r2SCAN meta-GGA gives the Cuᵢ defect in cubic lanthanum oxide (remark: this charge state isn't settled) a QTAIM charge of the Cu atom with the defect in the -2 charge state of -0.70 e.